According to r2SCAN+rVV10, the (001) face of KCaP in P4/nmm has an ionization potential of 2.5 eV.
According to PBEsol, Si: the Si(001) surface with 1 C, 1 O and 2 H added, structure 3dff55 has an energy change from the start of 0.84 eV.